DFT results

revTPSS predicts that rock-salt calcium monoselenide has an enthalpy of formation of -2.16 eV atom⁻¹. Experiment gives it a formation enthalpy of -1.91 eV/atom (298 K).